Computed values

When H interstitial in the interfacial region of HfO₂ on In-terminated (001) InP (6.2 Å into the InP from interface 2, the lower cation-terminated (001) face of InP against HfO2, bonded to 1 P at charge +1, bonded to 1 In at charge -1) is calculated with DFT-HSE06 (remark: one site in one model; one charge is only metastable; its depth differs with its charge; this method missed its lab check; includes rebonding), the vertical level above valence band of InP (charge 0 to +1) is 0.80 eV, the relaxation energy after the vertical transition (charge 0 to +1) is 0.87 eV and the mass-weighted displacement ΔQ between the charge states (+1/0) is 12.8 amu^½ Å.